Calculated properties

Sr2AgBr5 [C2/c] / r2SCAN+rVV10 / formation energy: -1.93 eV per atom
Rb3KTl2F6 [C2/m] / HSE06 / calculated least direct gap: 5.00 eV / calculated band gap with spin-orbit coupling: 4.84 eV / calculated least direct gap with spin-orbit coupling: 4.84 eV
CeMnNi4 [F-43m] / r2SCAN / colour CIELAB (L*): 82 / colour CIELAB (a*): 0.00 / colour CIELAB (b*): 1 / colour CIELAB (C*): 2
CaAs2O6 [C2/c] / r2SCAN / formation energy: -1.85 eV per atom
Ca3NiP2 [Pnma] / HSE06 / calculated band gap: 0.44 eV
Pb3SnBr6Cl2 [C2/m] / r2SCAN+rVV10 / electron mass (along b): 0.32 m_e / electron mass (at 30° from c): 0.52 m_e / electron mass (at 9° from [101]): 0.86 m_e
Pt2Mo-type MoNi2 [Immm] / r2SCAN / bulk modulus: 257 GPa
Cs3Np2Br9 [R-3c] / r2SCAN+U / net magnetic moment: 0.00 μB per atom